DFT results

* Na6Nb3SbO4(PO4)6 (P1): HSE06 computed SOC-corrected band gap 3.91 eV